DFT-PBEsol gives CdS (R3m, #160) an E_f of -0.65 eV/atom. When CdS (α (hexagonal), P63mc) is measured, the formation enthalpy is -0.84 eV/atom (298 K). PET-OMat-S (machine-learned potential) predicts that LaNiP2V (I-4m2, #119) has a C44 of 45.22 GPa, a Poisson's ratio (Hill) of 0.305, a longitudinal acoustic velocity (polycrystalline average) of 5.131 km s⁻¹, a polycrystalline transverse sound velocity of 2.717 km s⁻¹ and a Debye temperature Θ_D from the average sound velocity of 349.7 K. HSE12s gives a film, in (110) orientation, of Al5CuRu4 (approx. thickness: 9 Å, orientation: {310} (parent cubic basis), substitution: Ni for outermost Ru) a WF of 4.18 eV. DFT (r2SCAN) predicts that Co3Mn3Si2 (R3m, #160) has a mean atomic volume of 11.7 Å^3/atom.